DFT results

| formula | system | functional | remark | pKa at 25 °C | standard Gibbs energy of reaction at 25 °C [kJ/mol] |
|---|---|---|---|---|---|
| formation of [Zn(C6H4O2)(OH)(H2O)]⁻ from [Zn(C6H4O2)(H2O)4] in aqueous solution with release of 2 H2O and one H⁺ | ligand, in any protonation state: catecholate | ωB97M-V/SMD//B3LYP-D4 with 12 explicit outer waters | this method missed its lab check; the method's mean absolute error on like measurements is 1.6 log units | 9.2 | 52.6 |